Calculated properties

We ran HSE06+D3(BJ)//r2SCAN+rVV10 on a 4-atom Ni cluster on bare Si(100), with buckled dimers (p(2×2)) (lowest form found, unreacted with the surface) (remark: the same calculation in r2SCAN+rVV10 missed its lab check; an atom lies within the surface; the lowest form lies wholly beneath the top layer; rests on an intact structure that is metastable against reacting with the surface; the flat form may be barely stable, or a saddle; the flat form isn't level) and found that its binding energy per atom against free atoms (positive if bound) is 3.82 eV.
We ran HSE06 on r2SCAN geometries on an O atom (bonded to 1 In, 1 Ga and 2 Zn; 3.16 Å from the defect) at an O vacancy holding one H (charge -1; as H on metal; the missing O was bonded to 1 In, 1 Ga and 2 Zn; nearest metals Ga at 1.5 Å, Zn at 1.9 Å, In at 2.0 Å, Zn at 2.7 Å and Zn at 2.8 Å) in amorphous oxide with a metal composition of In:Ga:Zn = 5:1:6 (remark: such values missed their lab check; a learned potential made the glass; it may ionize in a larger cell; metals trap two of the electrons, and in HSE06 such forms are almost never as stable as charge +1) and found that its quadrupole coupling C_Q of ¹⁷O is -3.38 MHz.
When Sr on Hf's site in HfO2 in Pca21 (charge -1, spin 1/2, about C1 symmetry, nucleus: Sr with 8 O at 2.32 to 3.04 Å, part of the defect, 2.33 Å from the atom with the most spin) is calculated with HSE (remark: this charge is never the stable one; the electron may be partly the host's own; the isotropic part lacks core polarization), the isotropic ⁸⁷Sr hyperfine coupling a is -19.1 MHz and the axial ⁸⁷Sr hyperfine coupling b (A∥ = a + 2b) is -7.06 MHz.
We ran r2SCAN-D4/SMD//B3LYP-D4 on the aqueous cleavage of the Ge-Si bond of GeH(SiH3)(OH)-SiH3 (a cluster model of SiGe) by water (helped by NH3) (3 further explicit waters, etchant at 1 mol/L, associative path) (remark: this method missed its lab check; ωB97M-V's barriers for Ge and SiGe are far above those from measured etch rates) and found that its Gibbs energy barrier at 25 °C (largest rise from the reactants or any minimum reached first) is 119.2 kJ/mol and its log10 of the Eyring rate per bond in s⁻¹ (25 °C, 1 mol/L of etchant) is -8.1.
When the reaction of Ta(CH<sub>3</sub>O)<sub>2</sub>Br<sub>3</sub> with CH<sub>3</sub>OH to form Ta(CH<sub>3</sub>O)<sub>3</sub>Br<sub>2</sub> and HBr in the gas phase is calculated with ωB97X-D3(BJ), the reaction entropy at 298 K and 1 bar is -12.6 J/(mol K) and the zero-point contribution to the reaction enthalpy is -10.5 kJ/mol.
We ran HSE06-D3(BJ)//r2SCAN+rVV10 on a neutral B atom on Ga's site in clean GaAs(001)-β2(2×4) (2.55 nm² cell) (remark: r2SCAN+rVV10 missed its lab check) and found that its segregation energy from the sixth atomic layer to the second atomic layer (a fourfold site) (negative if favourable) is 0.16 eV, its segregation energy from the sixth atomic layer to the second atomic layer (a threefold site) (negative if favourable) is -0.05 eV and its segregation energy from the sixth atomic layer to the fourth atomic layer (negative if favourable) is -0.09 eV.
We ran r2SCAN+rVV10 on rearranged bare β-Si<sub>3</sub>N<sub>4</sub>(0001) after chlorine adsorption to a coverage of 9.3 nm⁻² (1.50 nm² cell) (remark: a rebuilt layer, which a real surface needn't reach) and found that its mean Bader charge before the modification (lifted surface Si bonded to 2 Cl of the added atoms) is 3.05 e, its mean Bader charge after the modification (lifted surface Si bonded to 2 Cl of the added atoms) is 3.11 e, its mean length of the intact back bonds to N before the modification (lifted surface Si bonded to 2 Cl of the added atoms) is 1.661 Å and its mean length of the intact back bonds to N after the modification (lifted surface Si bonded to 2 Cl of the added atoms) is 1.750 Å.
We ran RPBE//rev-vdW-DF2 on NH<sub>3</sub>* → NH<sub>2</sub>* + H* on Ru(0001) with 1.9 Me-amd per nm² (1.59 nm² cell, Me-amd: N,N'-dimethylacetamidinate) (remark: not checked against measurements) and found that its reaction energy (each species adsorbed separately) is -0.40 eV.
We ran B3LYP-D4/C-PCM on aqueous Sn(CH3)2(OH)-OSn(OH)2CH3 (before any attack on the bond shown by the dash) and found that its Sn-O distance (bond to the leaving group) is 2.024 Å.
We ran HSE on the Al<sub>Sn</sub>-Ta<sub>Sn</sub> complex in rutile tin dioxide in P4<sub>2</sub>/mnm (in its lowest form at each charge) (remark: the supercell may bias an open shell's anisotropy; not checked against measurements) and found that its lowest principal value of the elastic dipole (positive if it expands the crystal) (charge +1, Fermi level at the valence band top) is -16.6 eV, its middle principal value of the elastic dipole (positive if it expands the crystal) (charge +1, Fermi level at the valence band top) is -16.6 eV and its highest principal value of the elastic dipole (positive if it expands the crystal) (charge +1, Fermi level at the valence band top) is -3.7 eV.
We ran GGA-PBEsol on Cd-substituted wurtzite ZnO (8.33% cation-site substitution) ((0001) film at 0% biaxial strain, one quasi-random Zn44Cd4O48 cell, single domain) (remark: the same calculation in r2SCAN+rVV10 missed its lab check; the gap is narrow, which makes responses unsure) and found that its piezoelectric constant d33,f of a clamped film (along its normal) is 6.27 pm/V.
We ran RPBE at r2SCAN's lattice on the C<sub>As</sub>-Li<sub>i</sub> complex in gallium arsenide (charge 0, C3v symmetry, local vibrational mode: the 2nd highest of 4, 2-fold degenerate) and found that its harmonic wavenumber (64-site cell, one k-point) is 530 cm-1.
We ran r2SCAN on HSE06 geometries on the Hf<sub>Al</sub>-N<sub>i</sub> complex in aluminum nitride (charge +1, spin 1/2, about C1 symmetry, nucleus: Al with 4 N at 1.80 to 1.86 Å, 1.8 Å from the atom with the most spin) (remark: the isotropic part lacks core polarization) and found that its isotropic ²⁷Al hyperfine coupling a is -7.57 MHz and its axial ²⁷Al hyperfine coupling b (A∥ = a + 2b) is 1.83 MHz.
When a freestanding ZrO<sub>2</sub> membrane with (100) faces and 6 cation layers, derived from the polar oIII polymorph (Pca2_1) (polar axis c, 1×2 cell, bare, doped with 2 Dy for Zr and 1 O vacancy per 51 Å² cell, dopants in the second cation layer) is calculated with LDA on r2SCAN+rVV10 geometries (remark: not checked against measurements; the doped film is only metastable), the solution energy (taking up bixbyite Dy2O3 and giving off monoclinic ZrO2) is 0.290 eV per Dy and the change on doping in the vacuum-level step (face near the dopants minus far face) is -0.35 eV.
We ran ωB97X-D3(BJ) on gaseous MnCp(CO)(NH3) (name: ammine(carbonyl)(cyclopentadienyl)manganese) (remark: a ground state's spin is unsure) and found that its shortest Mn-C distance (center to ligand) is 1.775 Å, its longest Mn-C distance (center to ligand) is 2.230 Å, its Mn-N distance is 2.097 Å, its C-Mn-Cp angle is 129 degrees, its C-Mn-N angle is 99 degrees and its Cp-Mn-N angle is 132 degrees.
We ran HSE06 on r2SCAN geometries on a Zn atom (bonded to 5 O; to 4 O without the defect; 3.99 Å from the defect) at interstitial H (charge +1; as a hydroxyl; nearest metals Ga at 2.3 Å, Ga at 2.6 Å, In at 2.8 Å, Zn at 2.9 Å and In at 3.0 Å) in amorphous InGaZnO<sub>4</sub> quenched at 3 K/ps (remark: such values missed their lab check; a learned potential made the glass; includes a lasting rearrangement of the glass) and found that its quadrupole coupling C_Q of ⁶⁷Zn is -16.8 MHz.
We ran PBEsol on r2SCAN geometries on vacancy-mediated migration of magnesium in titanium monosilicide in Pnma (on Si's site, paired with a vacancy of Si, axes b < c < a) (remark: not checked against measurements) and found that its solute-vacancy binding energy (positive if they attract) is 0.06 eV.
We ran RPBE//rev-vdW-DF2 on W(CH<sub>3</sub>)<sub>6</sub>* splitting into W(CH<sub>3</sub>)<sub>5</sub>* and CH<sub>3</sub>* on the (112) facet of tetragonal WSi<sub>2</sub>, Si-terminated, with 7.2 H per nm² preadsorbed (1.24 nm² cell) and found that its energy of the transition state less that on the clean surface, both relative to the gas is 0.76 eV.
We ran r2SCAN on r2SCAN+rVV10 geometries on the free-standing (110) film of zinc blende GaN (F-43m) that is 10 cation layers thick (indexed on a 4.5 × 4.5 × 4.5 Å cell, 2×2 cell, with 6 H2O taken up on each face per 57 Å² cell) (remark: the same calculation in r2SCAN+rVV10 missed its lab check) and found that its surface energy (mean of both faces, relative to the crystal and free H2O at 0 K) is -1.09 J/m2 and its energy change from the bare film (per H2O taken up, negative if favorable) is -1.862 eV.
We ran RPBE//rev-vdW-DF2 on the cyclic adsorbate cyclo[C(CH<sub>3</sub>)(NCH<sub>3</sub>)N(CH<sub>3</sub>)Si] on a Ni(111) slab (remark: the same calculation in rev-vdW-DF2 missed its lab check; a bond is so stretched that an adsorbate may be little more than its pieces; some starts fell apart, so it may be short-lived) and found that its formation energy (against CH4(g), NH3(g), SiH4(g) and H2(g)) is 5.46 eV.
When a Ga atom (bonded to 5 O; 3.05 Å from the defect) at interstitial H (charge -1; as H on metal; nearest metals Ga at 1.6 Å, In at 2.1 Å, Ga at 3.0 Å, Ga at 3.0 Å and Ga at 3.3 Å) in In-Ga-O in the amorphous phase (In:Ga at. ratio 1:5) is calculated with LAK on r2SCAN geometries (remark: such values missed their lab check; a learned potential made the glass; usually not the lowest form at this charge), the quadrupole coupling C_Q of ⁷¹Ga is 23.4 MHz.
We ran transition-state theory with Eckart tunneling on r2SCAN-D4//ωB97X-D3(BJ) on the reaction of SiClI<sub>2</sub>CH<sub>3</sub> with HI to form SiClI<sub>3</sub> and CH<sub>4</sub> in the gas phase (remark: the same calculation in ωB97M-V missed its lab check on rates) and found that its log10 of the rate constant in cm³ molecule⁻¹ s⁻¹ (100 °C, high-pressure limit) is -42.3, its log10 of the rate constant in cm³ molecule⁻¹ s⁻¹ (200 °C, high-pressure limit) is -36.3, its log10 of the rate constant in cm³ molecule⁻¹ s⁻¹ (300 °C, high-pressure limit) is -32.5 and its log10 of the rate constant in cm³ molecule⁻¹ s⁻¹ (400 °C, high-pressure limit) is -29.7.
When an ordered monolayer of the amine C12H27N (R-NH2 → RNH2*, R = dodecyl) on bare (100) surface of ZrN (4.77 molecules per nm², 1 per cell) is calculated with rev-vdW-DF2, the number of gauche bonds in the tails is 0 per cell, the mean number of bonds to the surface is 1 per molecule and the bond length from the molecule's N to the surface's Zr is 2.45 Å.
When the reaction O-H* + WF6 → O-WF5* + HF (first ligand exchange) on 4H-SiC(0001) with every top Si atom capped by one OH (0.98 nm² cell) is calculated with RPBE//r2SCAN+rVV10 (remark: r2SCAN+rVV10 missed its lab check on barriers; a lower path may exist; on the hexagonally stacked one of this polytype's two terraces), the activation barrier (from the adsorbed state) is 1.88 eV, the transition-state energy (relative to the separated reactants) is 2.04 eV, the reverse barrier (largest rise from a minimum to a saddle) is 0.98 eV and the overall barrier (largest rise from any state to a later one, desorption included) is 2.04 eV.